DFT results

a 2-atom Mn cluster on monolayer WS2 (lowest form found, unreacted with the surface) was studied in r2SCAN+rVV10 (remark: this method missed its lab check; rests on an intact structure that is metastable against reacting with the surface; its magnetic state differs between methods), where its binding energy per atom against isolated adatoms (positive if bound) equals 0.42 eV, its energy to detach one atom as an isolated adatom equals 0.83 eV and its binding energy per atom against free atoms (positive if bound) equals 1.06 eV. Within ωB97M-V//r2SCAN+rVV10, the reaction Hf* + 4 CF3COOH(g) → Hf vacancy holding 4 H + Hf(CF3COO)4(g) at a top Hf atom (originally bonded to 5 O) on bare amorphous HfO2 (1.19 nm² cell) (remark: r2SCAN+rVV10 missed its lab check on which materials etch; one patch of a glass that a learned potential made) is found to have an overall reaction energy per atom removed of -3.18 eV. Within scalar-relativistic CCSD(T), a pair of neutral K and Lu atoms in vacuum (lowest electronic state found, relative to the separate atoms) (remark: not checked against measurements) is found to have an interaction energy (1.6 Å apart) of 16.72 eV, an interaction energy (1.8 Å apart) of 8.935 eV, an interaction energy (2 Å apart) of 4.916 eV, an interaction energy (2.2 Å apart) of 2.790 eV, an interaction energy (2.4 Å apart) of 1.620 eV and an interaction energy (2.6 Å apart) of 0.932 eV. An ordered monolayer of the carboxylic acid C19H38O2 (R-COOH → RCOO* + ½ H2, R = octadecyl) on bare Cu(111) substrate (3.64 molecules per nm², 1 per cell) was studied in optB88-vdW on rev-vdW-DF2 geometries (remark: not checked against measurements; noisy by about 0.05 eV), where its work function of the uncoated surface equals 5.08 eV. gaseous Ir(MeCp)(CO) (name: carbonyl(methylcyclopentadienyl)iridium) was studied in r2SCAN-D4//ωB97X-D3(BJ) (remark: not checked against measurements; a ground state's spin is unsure), where its vertical ionization energy equals 7.08 eV, its adiabatic ionization energy equals 6.87 eV, its vertical electron affinity equals 1.19 eV and its adiabatic electron affinity equals 1.55 eV. Within r2SCAN ΔSCF on r2SCAN+rVV10 geometries, an N atom (bonded to 2 Ru and Al of the surface) of reacted NF3 (split into N (on Al and Ru) and 3 × F (on Al and Ru)) on bare, unpassivated (110) RuAl (coverage 1.00 per nm²) (remark: not checked against measurements; other products may be lower) is found to have a core-level N 1s binding-energy shift (relative to N bonded to 3 F in gaseous NF3, after adding the adsorbate-free surface's work function) of -12.49 eV, an initial-state part of the N 1s shift (relative to N bonded to 3 F in gaseous NF3, after adding the adsorbate-free surface's work function) of -6.56 eV and a final-state (screening) part of the N 1s shift (relative to N bonded to 3 F in gaseous NF3, after adding the adsorbate-free surface's work function) of -5.93 eV. An interstitial rhodium atom in wurtzite gallium nitride (space group P6$_3$mc) (net spin 0 μB at charge +3 and 1 μB at charge +2) was studied in HISS (remark: from an extrapolated curve; such barriers missed their lab check, and real ones can be far lower), where its classical capture barrier from the configuration-coordinate curves (electron capture at charge +3) equals 1.54 eV. Within harmonic transition-state theory on RPBE//rev-vdW-DF2, NCCN(ads) → CCN(ads) + N(ads) on the Ru(10$\bar{1}$5) surface is found to have a log10 of the forward rate constant in s⁻¹ (200 °C) of 4.4, a log10 of the forward rate constant in s⁻¹ (300 °C) of 6.0, a log10 of the forward rate constant in s⁻¹ (400 °C) of 7.2 and a log10 of the backward rate constant in s⁻¹ (300 °C, per site at unit coverages) of -6.9. Within HSE06-D3(BJ) on r2SCAN+rVV10 geometries, a parallel bilayer of MoSe2 on WSe2 sliding from AbA BcB to AbA CaC stacking (sites lettered from the bottom, anions in capitals, strained to a common lattice) (remark: not checked against measurements) is found to have a change in the electrostatic potential step (vacuum above minus below) of 90.9 mV and a switchable 2D polarization (half the magnitude of the change in the vertical dipole per area) of 0.402 pC/m. the reaction 15 Ni2Si(s) + Ni(iPr-amd)2(g) → Ni31Si12(s) + Si3N4(s) + 15/2 C(s) + 17/2 CH4(g) (iPr-amd: N,N'-diisopropylacetamidinate) was studied in optB88-vdW//rev-vdW-DF2 (remark: this method missed its lab check, putting depositions too far uphill), where its electronic reaction energy equals -9.97 eV, its reaction free energy with each gas at 1 bar (200 °C) equals -15.07 eV, its reaction free energy with each gas at 1 bar (300 °C) equals -15.97 eV and its reaction free energy with each gas at 1 bar (400 °C) equals -16.85 eV. Within RPBE ΔSCF on r2SCAN+rVV10 geometries, an F atom (bonded to Rh of the surface; one of 2 alike) of reacted SF6 (split into F3S (on Rh) and 3 × F (on Rh)) on adsorbate-free Rh(111) (coverage 1.01 per nm²) (remark: not checked against measurements; other products may be lower) is found to have a core-level F 1s binding-energy shift (relative to F bonded to S in gaseous SF6, after adding the adsorbate-free surface's work function) of -6.80 eV. Within rev-vdW-DF2, Cl_S in free-standing monolayer Janus 2H-MoSSe (remark: not checked against measurements) is found to have a formation energy when neutral (from Cl2 gas and α-S) of 1.05 eV. Within HSE06, a silicon-on-nitrogen antisite in beta-silicon nitride (on the N site with 3 Si neighbours at a mean 1.73 Å, net spin 1 μB at charge +2 and 0 μB at charge +1) is found to have a transition level above valence band (+2/+1) of 0.22 eV and a transition level below conduction band (+2/+1) of 5.55 eV. Within HSE06 ΔSCF on r2SCAN+rVV10 geometries, an O atom (in CO2; bonded to C, and to Si of the surface) of reacted CO2 (inserted into a surface Si-Si bond) on hydrogen-passivated Si(100)-2×1 surface with a single H on every dimer atom (coverage 0.85 per nm²) (remark: not checked against measurements; other products may be lower) is found to have a core-level O 1s binding-energy shift (relative to O bonded to C in gaseous CO2) of -4.71 eV. Within PBE0-D3(BJ)/SMD//B3LYP-D4, the breaking of the Si-O bond in a cluster model of SiO$_2$, SiF$_3$-OSiH$_3$, by HF with H$_3$O⁺ participation in the aqueous phase (3 further explicit waters, etchant at 1 mol/L, its parts already together, associative path) (remark: this method missed its lab check) is found to have a Gibbs energy of the reactant complex relative to the separated reactants (25 °C) of 29.5 kJ/mol, a Gibbs energy of the first transition state relative to the separated reactants (Si-F forms and H transfer, 25 °C) of 43.3 kJ/mol, a Gibbs energy of the first intermediate relative to the separated reactants (adduct, 25 °C) of 28.4 kJ/mol, a Gibbs energy of the second transition state relative to the separated reactants (H transfer, 25 °C) of 40.1 kJ/mol, a Gibbs energy of the second intermediate relative to the separated reactants (adduct, 25 °C) of 38.2 kJ/mol and a Gibbs energy of the third transition state relative to the separated reactants (Si-O breaks, 25 °C) of 54.6 kJ/mol. Within LAK on r2SCAN geometries, an O atom (bonded to 2 Ga and 1 Zn; 2.84 Å from the defect) at an O vacancy holding two H (charge +2; as one H on metal and a hydroxyl; the missing O was bonded to 2 In and 1 Ga; nearest metals Ga at 1.7 Å, In at 2.0 Å, In at 2.4 Å, Ga at 3.3 Å and Zn at 3.8 Å) in amorphous InGaZnO4 of low density (4.75 g/cm³) (remark: such values missed their lab check; a learned potential made the glass; the sign means little, as η is near 1) is found to have a quadrupole coupling C_Q of ¹⁷O of -4.70 MHz. Within ωB97M-V//ωB97X-D3(BJ), the gas-phase dissociative electron attachment e⁻ + Cu(acac)(CNMe) → Cu(acac) + CNMe⁻ (as loosely held pieces) (CNMe: methyl isocyanide, acac: acetylacetonato) (remark: not checked against measurements) is found to have a thermochemical threshold energy at 0 K of 1.90 eV. niobium trialuminide (space group I4/mmm) (0.2 at.% excess Nb, D022 structure) was studied in r2SCAN + transition-state theory with r2SCAN vibrations (remark: this method missed its lab check on diffusion in compounds; leaves out a mechanism that could be faster; a lower path may exist), where its Arrhenius activation energy at 300 °C of the net-transport (not tracer) diffusivity of Al (along c) equals 2.94 eV, its log10 of the net-transport (not tracer) diffusivity of Al in cm²/s at 100 °C (along c) equals -41.2, its log10 of the net-transport (not tracer) diffusivity of Al in cm²/s at 300 °C (along c) equals -27.4, its log10 of the net-transport (not tracer) diffusivity of Al in cm²/s at 400 °C (along c) equals -23.5, its prefactor of the net-transport (not tracer) diffusivity of Al (along c) equals 0.03 cm²/s and its activation volume of the net-transport (not tracer) diffusivity of Al (along c) equals 0.96 atomic volumes. Within LAK on r2SCAN geometries, an In atom (with a share of the trapped electrons; neighbours O at 2.08, 2.15, 2.25 and 2.36 Å; nearest metal In at 2.91 Å; 1.89 Å from the defect) at an O vacancy (charge 0; the missing O was bonded to 2 In, 1 Ga and 1 Zn; nearest metals In at 1.8 Å, In at 1.9 Å, Ga at 2.2 Å, Zn at 2.5 Å and Ga at 3.6 Å) in amorphous In-Ga-Zn-O (In:Ga:Zn = 1:3:2) (remark: such values missed their lab check, which had only other elements; a learned potential made the glass) is found to have a quadrupole coupling C_Q of ¹¹⁵In of -245 MHz and a field-gradient asymmetry η of 0.59. Within r²SCAN, interstitially incorporated H close to where the SiO$_2$ film meets the 4H-SiC(1$\bar{1}$00) substrate (0.1 Å into the 4H-SiC from interface 1, bonded to 1 O at charge +1, bonded to 1 O at charge -1) (remark: one site in one model; the H stays a proton, with its electrons on the stack's own atoms; its depth differs with its charge; the same calculation in HSE06 missed its lab check) is found to have an effective correlation energy U (charge 0) of 0.47 eV. the gas-phase reaction Rh(allyl)(chd) → Rh(allyl) + chd (chd: 1,3-cyclohexadiene) was studied in PBE0-D3(BJ) (remark: not checked against measurements), where its bond dissociation enthalpy at 298 K equals 242.8 kJ/mol and its reaction entropy at 298 K and 1 bar equals 187 J/(mol K). an isolated pair of neutral Ag and In atoms (lowest electronic state found) was studied in scalar-relativistic r2SCAN, where its energy of the next electron configuration found above the lowest (0.5 Å apart) equals 0.29 eV, its energy of the next electron configuration found above the lowest (0.6 Å apart) equals 0.57 eV, its energy of the next electron configuration found above the lowest (0.7 Å apart) equals 0.92 eV, its energy of the next electron configuration found above the lowest (0.9 Å apart) equals 0.57 eV, its energy of the next electron configuration found above the lowest (1 Å apart) equals 0.26 eV and its energy of the next electron configuration found above the lowest (1.1 Å apart) equals 0.80 eV. the aqueous cleavage of the Ga-N bond of Ga(OH)2(H2O)-NHGa(OH)2(H2O) (a cluster model of GaN) by OH⁻ (3 further explicit waters, etchant at 1 mol/L, hydrolysis) was studied in PBE0-D3(BJ)/SMD//B3LYP-D4 (remark: this method missed its lab check; includes the metal's uptake of water; the metal may hold too few waters; forms with a further bridge, which can be much lower, were left out), where its Gibbs energy of the reactant complex relative to the separated reactants (25 °C) equals -54.1 kJ/mol, its Gibbs energy of the transition state relative to the separated reactants (Ga-N breaks, 25 °C) equals 11.5 kJ/mol and its Gibbs energy of the product complex relative to the separated reactants (25 °C) equals -58.6 kJ/mol. P on C's site next to a vacancy of Si in 4H-SiC (space group P63mc) (on the hexagonal site of Si and the quasi-cubic site of C, net spin 0 μB at charge -1 and 1 μB at charge -2, in a metastable form at charge -2) was studied in HISS (remark: the same atoms are lower as another defect; this method missed its lab check), where its transition level above valence band (-1/-2) equals 2.69 eV and its transition level below conduction band (-1/-2) equals 0.99 eV. Within LAK, tetragonal molybdenum disilicide (remark: not checked against measurements) is found to have a ballistic conductance per area (across the (001) plane) of 0.103 ×10¹⁵ S/m², a ballistic conductance per area (across the (100) plane) of 0.0995 ×10¹⁵ S/m², a ballistic conductance per area (across the (110) plane) of 0.104 ×10¹⁵ S/m², a ballistic conductance per area (across the (101) plane) of 0.113 ×10¹⁵ S/m², a ballistic conductance per area (across the (111) plane) of 0.110 ×10¹⁵ S/m² and a ballistic conductance per area (mean over all planes) of 0.113 ×10¹⁵ S/m². monoclinic β-Ga$_2$O$_3$ (C2/m) with 4.17% of the Ga atoms replaced by Ce (1.6×10²¹ cm⁻³) (periodic array of neutral dopants, site beside 6 O, at the undoped r2SCAN lattice, site symmetry m, no spin-orbit coupling) was studied in TASK on r2SCAN geometries (remark: not checked against measurements; dopant states pin the Fermi level, so the carrier count is an estimate), where its magnetic moment per dopant equals 0.83 μB, its magnetic moment on Ce equals 0.80 μB and its magnetic moment on Ce's neighbors equals -0.04 μB. Within transition-state theory on r2SCAN+rVV10, MoCl5 adsorbed on a full inhibitor layer of (dimethylamino)trimethylsilane (bound by SiMe3(NMe2) + H* → SiC3H9* + C2H7N; 2.8 per nm²) on amorphous SiO$_2$ with 4.1×10¹⁴ OH/cm² (1.45 nm² cell, gas at 10 Pa) (remark: not checked against measurements; one patch of a glass that a learned potential made; the slab has a lower form; with estimated vibrations) is found to have a log10 of the equilibrium fractional coverage by the intact molecule, ignoring reactions (400 °C) of -9.3. interstitial oxygen in a monoclinic HfO$_2$(001) stack between TaN(001) electrodes (3.4 Å inside the electrode from interface 1, 7.5×10¹³ per cm²) was studied in LAK (remark: one site in one model; includes a wider rearrangement of the stack; not checked against measurements), where its formation energy at the electrode's Fermi level (against O2 molecules) equals -2.14 eV. The mean line of the regular Zn atoms inside the amorphous InGaZnO4 in a stack of amorphous SiO2 on amorphous InGaZnO4 was studied in PBEsol on HSE06 geometries (remark: one small model of the interface), where its standard deviation over atoms of the initial-state Zn 2p shift equals 0.22 eV. Within r²SCAN, LaOs$_4$B$_4$ (space group P4$_2$/n) (r2SCAN structure) is found to have a ballistic conductance per area (across the (001) plane) of 0.430 ×10¹⁵ S/m², a ballistic conductance per area (across the (100) plane) of 0.339 ×10¹⁵ S/m², a ballistic conductance per area (across the (110) plane) of 0.341 ×10¹⁵ S/m², a ballistic conductance per area (across the (101) plane) of 0.410 ×10¹⁵ S/m² and a ballistic conductance per area (across the (111) plane) of 0.397 ×10¹⁵ S/m². gaseous MoHCl3 (name: trichlorohydridomolybdenum) was studied in ωB97M-V without VV10//ωB97X-D3(BJ) (remark: not checked against measurements), where its mean static electronic polarizability equals 12.8 Å³. Within r²SCAN, the Σ7 (21-30)[0001] symmetric tilt grain boundary in AlB2-type TiB2 (remark: not checked against measurements) is found to have a work of separation to the crystal's plain, relaxed faces of 5.79 J/m² and a work of cleaving the perfect crystal on the boundary's planes of 8.59 J/m².